Ta$_3$Te$_2$Se$_4$ (space group Cm) by LDA (remark: doubtful: it includes the strain energy of another functional's geometry) => E$_{mix}$ (ref. TaTe$_2$ and TaSe$_2$, both C2/m) 2.753 meV atom⁻¹